First-principles data

compound & space group & case & method & result \\
\hline
Zr₂Br₃Cl₃ & No. 189 & at 300 K & r2SCAN+rVV10 & lattice thermal conductivity (a) 0.54 W/(m K); lattice thermal conductivity (b) 0.54 W/(m K); lattice thermal conductivity (c) 5.5 W/(m K) \\
ZnYCsSe₃ & No. 63 & at 600 K & r2SCAN+rVV10 & lattice thermal conductivity (a) 1.3 W/(m K); lattice thermal conductivity (b) 0.42 W/(m K); lattice thermal conductivity (c) 0.81 W/(m K) \\
CdBeSi₂As₄ & No. 82 & at 600 K & r2SCAN & lattice thermal conductivity 7.2 W/(m K); isotopically pure lattice thermal conductivity 7.3 W/(m K); lattice thermal conductivity in 100 nm grains 3.6 W/(m K); lattice thermal diffusivity 3.9 mm²/s; isochoric heat capacity 1.87 MJ/(m³ K); heat capacity weighted anharmonic linewidth percent of frequency 1.3 \\
Sr₃SeS₂ & No. 164 & at 600 K & r2SCAN+rVV10 & lattice thermal conductivity 3.7 W/(m K); isotopically pure lattice thermal conductivity 3.7 W/(m K); lattice thermal conductivity in 100 nm grains 2.8 W/(m K); lattice thermal diffusivity 2.5 mm²/s; isochoric heat capacity 1.45 MJ/(m³ K); heat capacity weighted anharmonic linewidth percent of frequency 2.4 \\